Calculated properties

With r²SCAN+rVV10, we obtain for the etch step (*Si)SiI3 + I2(g) → *SiI + SiI4(g) (I2 breaking the last Si-Si back bond; once the site has reacted with 2 HI) on H-terminated Si(100)-(2×1) (one H per dimer atom) (1.18 nm² surface cell) (remark: may include the relief of strain in an etched pit) a newly formed Si–I bond distance in the product state of 2.54 Å.